Calculated properties

Q: What does LAK on r2SCAN geometries give for an In atom (bonded to 5 O at 2.05 to 2.24 Å) in amorphous ternary oxide containing indium and gallium in a mole ratio of 3 to 1 (quenched, defect-free, sample ID 7) (remark: such values missed their lab check, which had only other elements; a learned potential made the glass)?
A: The ¹¹⁵In NQCC (C_Q) is -264 MHz.

Q: What does r2SCAN with semicore states give for an In atom (bonded to 6 O at 2.08 to 2.65 Å) in amorphous In-Ga oxide (In:Ga = 1:5) (defect-free, quenched sample 3) (remark: such values missed their lab check, which had only other elements; a learned potential made the glass)?
A: The ¹¹⁵In NQCC (C_Q) is -266 MHz.

Q: What does r²SCAN give for an In atom (bonded to 5 O; 2.63 Å from the defect) at interstitial H (charge -1; as a hydroxyl; nearest metals In at 2.6 Å, In at 2.6 Å, Ga at 2.7 Å, Ga at 2.8 Å and Ga at 3.0 Å) in amorphous mixed oxide of indium, gallium and zinc in the atomic proportions 1:2:1 (remark: such values missed their lab check, which had only other elements; a learned potential made the glass; metals trap two of the electrons, and in HSE06 such forms are almost never as stable as charge +1; includes a lasting rearrangement of the glass)?
A: The ¹¹⁵In NQCC (C_Q) is 367 MHz and the asymmetry parameter η of the electric field gradient tensor is 0.49.

Task: estimate the LAK on r2SCAN geometries result for an In atom (bonded to 6 O; to 5 O without the defect; 3.88 Å from the defect) at an O vacancy holding two H (charge 0; as two H on metals; the missing O was bonded to 3 In and 1 Zn; nearest metals In at 2.0 Å, In at 2.1 Å, In at 2.4 Å, Zn at 2.7 Å and In at 3.3 Å) in amorphous In-Zn oxide (In:Zn = 2:1) (remark: such values missed their lab check, which had only other elements; a learned potential made the glass).
Answer: ¹¹⁵In NQCC (C_Q) -158 MHz